{"formula": "amorphous SiO2 with 4.1 OH per nm²", "case": "reaction O-H* + HfCl4 → O-HfCl3* + HCl at a full inhibitor layer of 2,2,6,6-tetramethyl-3,5-heptanedione (enol) (bound by Hthd + OH* → C11H19O2* + H2O; 1.4 per nm²), less one molecule per cell,, 1.45 nm² cell, gas at 10 Pa", "xc": "transition-state theory on optB88-vdW//r2SCAN+rVV10", "remark": "not checked against measurements; one patch of a glass that a learned potential made; the slab has a lower form; with estimated vibrations", "Arrhenius activation energy E_a with the adsorbed state as initial state, T = 250 °C [eV]": 0.43, "log10 of the rate constant from the adsorbed state in s⁻¹ at 250 °C": 9.0, "log10 of the rate constant of the reverse reaction in s⁻¹ at 250 °C": 12.2, "E_a for desorption of the gaseous product (Arrhenius, 250 °C) [eV]": 0.35, "log10 of the desorption rate constant of the gaseous product in s⁻¹ at 250 °C": 12.2, "base-10 logarithm of the reactive sticking coefficient, 250 °C": 0.0}